Task: estimate the HSE06 result for Pt2NiZn (space group I4/mmm) (spins ferromagnetic).
Answer: net spin moment 0.39 μB per atom

Q: What does LDA give for NbRuCoGa (space group #216) (at the lattice parameters of NbRuCoAl)?
A: The net spin moment is 0.17 μB per atom.

Q: What does WC give for YFe2Sn2 (space group #139) (at the lattice parameters of YPd2Sn2)?
A: The net spin moment is 1.00 μB per atom.

Task: estimate the r2SCAN+D3(BJ) result for FeTeCl7 (space group #1).
Answer: net spin moment 0.56 μB per atom

Q: What does DSH give for KNaMnH6 (space group I-4m2)?
A: The net spin moment is 0.33 μB per atom.

Q: What does BEEF-vdW give for Zn2V3MnO8 (space group #166) ((0001) biaxial strain, ε_∥ = +1.5%, ε_⊥ = 0)?
A: The net spin moment is 0.71 μB per atom.

Task: estimate the AM05 result for Ti2NbVO8 (space group #10) (+1.5% biaxial strain parallel to (001)).
Answer: net spin moment 0.17 μB per atom

Q: What does r2SCAN give for Mn4FeRu3Ni4Al4 (space group #215)?
A: The net spin moment is 1.02 μB per atom.

Q: What does PBEsol+SOC give for Fe2Pt7 (space group Fmmm)?
A: The net spin moment is 0.88 μB per atom.

Task: estimate the SCAN result for SrCaRu2O6 (space group #123) (remark: doubtful: the run may have ended in a false, metastable or unconverged electronic or spin state).
Answer: net spin moment 0.01 μB per atom

Q: What does WC give for full-Heusler Co2MnGa (+2.4% biaxial strain parallel to (001))?
A: The net spin moment is 1.02 μB per atom.
As measured, unstrained Co2MnGa (L21, Fm-3m) has a saturation moment per atom of 1.01 μB (spontaneous magnetisation at 4.2 or 5 K).

Q: What does rMS-RPBEl give for TaVS2Se2 (space group #160)?
A: The net spin moment is 0.17 μB per atom.

Task: estimate the PBEsol result for RuTi2O6 (space group #149).
Answer: net spin moment 0.21 μB per atom

Task: estimate the LDA result for FePt2Zn (space group #47) (uud state).
Answer: net spin moment 0.29 μB per atom

Task: estimate the SOGGA result for BaIrRhO6 (space group #162).
Answer: net spin moment 0.01 μB per atom

Task: estimate the AM05 result for FePb (space group #191) (uud state).
Answer: net spin moment 0.29 μB per atom

Q: What does MVS give for FeNi2Te4 (space group #12)?
A: The net spin moment is 0.26 μB per atom.

Task: estimate the r2SCAN result for MnNi10 (space group #12) (+1.2% [010] uniaxial strain).
Answer: net spin moment 0.94 μB per atom

Task: estimate the PBEsol+SOC result for CmPt2 (space group #227).
Answer: net spin moment 2.20 μB per atom

Q: What does HISS give for Ta2CrGe3C6 (space group #156)?
A: The net spin moment is 0.23 μB per atom.

Task: estimate the PBEsol result for UFe2Si2 (space group #139).
Answer: net spin moment 0.06 μB per atom

Q: What does PBEsol give for ZnV2O4 (space group I41/amd) (+1% biaxial strain in the (100) plane)?
A: The net spin moment is 0.00 μB per atom.

Task: estimate the r2SCAN result for Mg2Mn2S3Se (space group #8) (+3% [001] uniaxial strain).
Answer: net spin moment 0.00 μB per atom

Task: estimate the LDA result for HfZr3Co4Pd4In4 (space group P-43m) (on the lattice of HfZr3Co4Ni4In4).
Answer: net spin moment 0.14 μB per atom